Calculated properties

beta-lutetium orthoborate by r²SCAN → aa component of the lattice thermal conductivity tensor at 300 K (BTE with r2SCAN force constants) 8.58 W m-1 K-1, lattice thermal conductivity along the b axis at 300 K (BTE, r2SCAN) 8.58 W m-1 K-1, c-axis lattice thermal conductivity at 300 K from the Boltzmann transport equation with r2SCAN 9.43 W m-1 K-1, phonon mean free path at 50% cumulative lattice thermal conductivity at 300 K (BTE, r2SCAN) 52.0 nm, isotropic average of the lattice thermal conductivity tensor at 300 K without isotopic disorder (phonon Boltzmann equation, r2SCAN meta-GGA) 8.99 W m-1 K-1, Γ<sub>4ph</sub>/Γ<sub>total</sub> of heat-carrying phonons at 300 K (r2SCAN, BTE) 5.0 %
GaSiO<sub>3</sub> (P-31m, No. 162) by r²SCAN → aa component of the lattice thermal conductivity tensor at 300 K (BTE with r2SCAN force constants) 29.23 W m-1 K-1, lattice thermal conductivity along the b axis at 300 K (BTE, r2SCAN) 29.23 W m-1 K-1, c-axis lattice thermal conductivity at 300 K from the Boltzmann transport equation with r2SCAN 28.87 W m-1 K-1, phonon mean free path at 50% cumulative lattice thermal conductivity at 300 K (BTE, r2SCAN) 273.9 nm, isotropic average of the lattice thermal conductivity tensor at 300 K without isotopic disorder (phonon Boltzmann equation, r2SCAN meta-GGA) 29.40 W m-1 K-1, Γ<sub>4ph</sub>/Γ<sub>total</sub> of heat-carrying phonons at 300 K (r2SCAN, BTE) 4.0 %